DFT results

Crystal  System  Functional  Remark  ¹⁷O isotropic hyperfine coupling constant [MHz]  Oxygen-17 principal hyperfine parameter A of smallest magnitude [MHz]  Intermediate-magnitude principal value of the ¹⁷O hyperfine tensor [MHz]  Largest-magnitude ¹⁷O A-tensor principal component [MHz]
amorphous InGaZnO4  O atom (neighbours Ga at 1.87 Å (which has 5 O), Zn at 1.92 Å (4 O), Zn at 1.96 Å (4 O); 2.66 Å from the defect) at an O vacancy holding two H (charge +1; as two H on metals; the missing O was bonded to 1 Ga and 2 Zn; nearest metals Zn at 1.7 Å, Zn at 2.6 Å, Ga at 3.5 Å, Zn at 3.5 Å and Zn at 3.5 Å)  HSE06 on r2SCAN geometries  a learned potential made the glass; this form is never the stable one in HSE06  -27.7  -16.5  -16.5  -50.3